With revPBE, we obtain for BaSr2CdFe2O6 (Cm) (remark: doubtful: it includes the strain energy of another functional's geometry) a formation energy of -1.72 eV per atom. Calculations on Sb2MnFeO6 (R3) with DFT-PBEsol (remark: not the ground state) yield a formation energy of -1.36 eV per atom. Calculations on monoclinic Ru$_2$NiPt$_3$Al$_6$ (No. 8) with DFT-PBEsol yield a formation energy of -0.86 eV per atom. With PBE+D3, we obtain for Cs2Pb2I3ClBr2 (Fmmm) a formation energy of -1.49 eV per atom.